Computed values

At the MS1 level, monoclinic PbThI₂Br₄ in Cc, #9 (remark: doubtful) shows a mean electron effective mass of 1.28 m_e.

According to PBEsol, IrCu2 in P-3m1 has a calculated band gap of 0.00 eV.

According to PET-OMat-S (machine-learned potential), YScAgCu in P4mm has an elastic constant C44 of 33.31 GPa, a Poisson's ratio (Hill average) of 0.327, a longitudinal speed of sound in a polycrystal of 4.242 km/s, a transverse speed of sound in a polycrystal of 2.152 km/s and an elastic Debye temperature of 262.2 K.

At the rev-vdW-DF2 level, a neutral calcium interstitial in monoclinic Y₂CaSe₄ in P2/m, #10 (28-atom host supercell) (remark: doubtful) shows a net spin moment of the cell of 0.332 μB and a largest spin moment on one atom of 0.030 μB.

At the HSE06 level, the (10-11) surface of Sr4In2Ga in R-3m (9.5 Å film) (remark: doubtful: it includes the strain energy of another functional's geometry) shows a surface energy of 0.65 J/m2.

According to PBEsol, the (10-10) surface of In2GaAs2Sb in P-3m1 (3.4 Å film) has a work function of 4.36 eV.

At the r2SCAN+SOC level, arsenic incorporated on the carbon sublattice (site 2 of 7) in monoclinic Sn₂Si₆C₇Ge in Cm, #8 (site fraction 1/14) shows a density of states within about 0.4 eV of the Fermi level of 0.104 states/eV per atom.

According to PBEsol, Sc2GaAlN4 in C2/m has a bulk modulus of 226 GPa.